Computed values

film of tetragonal LaOF(100) on trigonal BaZnO$_2$(01$\bar{1}$2); r2SCAN+rVV10 with HSE06 band edges; valence offset (film less substrate): -0.610 eV; conduction offset (film less substrate): 1.80 eV